First-principles data

gas-phase dissociation AlMe2(CH2tBu)⁻ → AlMe(CH2tBu)⁻ + CH3 by ωB97M-V//ωB97X-D3(BJ) (remark: not checked against measurements; the ion is at best metastable) → dissociation energy at 0 K 2.47 eV